Calculated properties

Task: estimate the optB88-vdW result for Ag4Al4S5O3 [P1] (remark: doubtful: it includes the strain energy of another functional's geometry).
Answer: formation energy referenced to the Pna21 phases of AgAlO₂ and AgAlS₂ 25.55 meV atom⁻¹